When the (10-11) surface of TaSi2 (P6422) (outer planes as cut: Ta/TaSi/Si/Si at depths of 0.0/0.6/1.1/1.7 Å) is calculated with optB88-vdW//rev-vdW-DF2 (remark: not checked against measurements), the surface energy (at mid-range chemical potentials) is 2.86 J/m2. When a free-standing ZrO<sub>2</sub> slab (parent phase: tetragonal P42/nmc, orientation: (101), cation layers: 5) (indexed on a 3.6 × 3.6 × 5.2 Å cell, with 1 × (O replaced by 2 F) on each face per 45 Å² cell) is calculated with PBEsol on r²SCAN+rVV10 geometries (remark: not checked against measurements), the surface energy (mean of both faces, relative to the crystal and free HF and H2O at 0 K) is 0.36 J/m2, the energy relative to the bulk monoclinic (P21/c) phase and free HF and H2O at 0 K is 182.2 meV per cation, the energy of the crystal that it was cut from relative to the bulk monoclinic (P21/c) phase is 78.7 meV per cation, the energy change from the bare film (per O replaced by 2 F, taking up HF and giving off H2O, negative if favorable) is -2.345 eV and the magnitude of the difference between its faces' vacuum levels is 0.00 eV. We ran LDA on r²SCAN+rVV10 geometries on a free-standing (001) film of 6 cation layers cut from tetragonal (P42/nmc) Hf0.5Zr0.5O2 (indexed on a 3.6 × 3.6 × 5.2 Å cell, Hf and Zr in alternate planes, with 2 H2O taken up on each face per 26 Å² cell) (remark: the same calculation in r2SCAN+rVV10 missed its lab check; it may have no barrier to the lower form; only metastable) and found that its surface energy (mean of both faces, relative to the crystal and free H2O at 0 K) is -0.45 J/m2 and its energy change from the bare film (per H2O taken up, negative if favorable) is -1.720 eV. We ran PBEsol on r²SCAN+rVV10 geometries on a free-standing HfO<sub>2</sub> slab (parent phase: tetragonal P42/nmc, orientation: (001), cation layers: 6) (indexed on a 3.6 × 3.6 × 5.2 Å cell, 2×1 cell, bare) (remark: not checked against measurements; it may have no barrier to the lower form; only metastable) and found that its surface energy (mean of both faces) is 1.44 J/m2, its energy relative to the bulk monoclinic (P21/c) phase is 516.0 meV per cation and its magnitude of the difference between its faces' vacuum levels is 0.00 eV. When a (11-22)-oriented surface of VSi<sub>2</sub> (vanadium disilicide) (P6<sub>2</sub>22) (outer planes as cut: VSi2/VSi2/VSi/Si at depths of 0.0/0.3/1.5/1.6 Å) is calculated with optB88-vdW//rev-vdW-DF2 (remark: not checked against measurements), the surface energy is 2.18 J/m2. We ran RPBE on rescaled PBEsol geometries on the (3 -1 1) free surface of RuAl (ruthenium aluminide) (Pm-3m) (unreconstructed, vicinal to Al-ended (100), lowest-energy edge termination in PBEsol at midway chemical potentials, whose least coordinated atom is Al with 6 neighbours, stoichiometric) (remark: not checked against measurements) and found that its surface energy (chemical potentials midway between the pure elements' limits) is 1.67 J/m2. We ran LDA on r²SCAN+rVV10 geometries on a free-standing α-Al<sub>2</sub>O<sub>3</sub>(10-10) slab (corundum, R-3c) with 12 cation layers (indexed on a 4.8 × 4.8 × 13.0 Å cell, at -2% biaxial strain, bare) (remark: not checked against measurements) and found that its surface energy (mean of both faces, relative to the equally strained crystal) is 2.55 J/m2, its energy relative to the bulk α (corundum, R-3c) phase without strain is 411.9 meV per cation, its energy of the equally strained crystal that it was cut from relative to the bulk α (corundum, R-3c) phase without strain is 20.0 meV per cation and its magnitude of the difference between its faces' vacuum levels is 0.00 eV. When a free-standing (10-10) film of 6 cation layers cut from wurtzite (P63mc) AlN (2×1 cell, with 2 HCl taken up on each face per 31 Å² cell) is calculated with r²SCAN on r²SCAN+rVV10 geometries (remark: not checked against measurements), the surface energy (mean of both faces, relative to the crystal and free HCl at 0 K) is -0.79 J/m2, the energy relative to the bulk wurtzite (P63mc) phase and free HCl at 0 K is -127.2 meV per cation and the energy change from the bare film (per HCl taken up, negative if favorable) is -3.118 eV. We ran HSE06 on r²SCAN+rVV10 geometries on a free-standing (0001) film of 2 cation layers cut from wurtzite (P63mc) ZnO (2×2 cell, with 2 × (OH⁻ added on the positive face and H⁺ added on the negative face) per 36 Å² cell) (remark: not checked against measurements) and found that its surface energy (mean of both faces, relative to the crystal and free H2O at 0 K) is 0.42 J/m2 and its energy relative to the bulk wurtzite (P63mc) phase and free H2O at 0 K is 236.2 meV per cation. We ran r²SCAN on r²SCAN+rVV10 geometries on a free-standing (110) film of 8 cation layers cut from rutile (P42/mnm) SnO2 (bare) (remark: not checked against measurements) and found that its surface energy (mean of both faces) is 1.33 J/m2, its energy relative to the bulk rutile (P42/mnm) phase is 222.8 meV per cation and its magnitude of the difference between its faces' vacuum levels is 0.00 eV. When the (310) CuAl surface (C2/m) (outer planes as cut: Cu/Cu/Al/Cu at depths of 0.0/0.3/0.5/0.8 Å, axes: 12.1 × 4.1 × 6.9 Å) is calculated with r²SCAN+rVV10//rev-vdW-DF2 (remark: not checked against measurements), the surface energy (at mid-range chemical potentials) is 2.11 J/m2. We ran r²SCAN on r²SCAN+rVV10 geometries on a self-standing TiO<sub>2</sub>(001) film of 6 cationic layers derived from the bulk brookite structure (indexed on a 9.2 × 5.4 × 5.1 Å cell, with 1 × (O replaced by 2 F) on each face per 50 Å² cell) (remark: not checked against measurements) and found that its surface energy (mean of both faces, relative to the crystal and free HF and H2O at 0 K) is 0.49 J/m2, its energy change from the bare film (per O replaced by 2 F, taking up HF and giving off H2O, negative if favorable) is -2.034 eV and its magnitude of the difference between its faces' vacuum levels is 0.00 eV.